Computed values

According to DFT (r2SCAN), a sheet of ZrS2 has a lowest optical phonon at the zone centre (negative if imaginary) of 157.3 cm⁻¹.
According to PET-OMat-S (machine-learned potential), WTeO6 [P4mm] (remark: doubtful) has a lowest optical phonon at the zone centre (negative if imaginary) of 65.75 cm⁻¹.
According to MACE-MPA-0 (machine-learned potential), Fe3Mn [R-3m, No. 166] has a lowest optical phonon at the zone centre (negative if imaginary) of 103.3 cm⁻¹.
According to DFT (PBE), strontium magnesium niobate (Sr3MgNb2O9) [P-3m1, No. 164] (same cell size and shape as Ba3MgNb2O9) has a lowest optical phonon at the zone centre (negative if imaginary) of -52.30 cm⁻¹.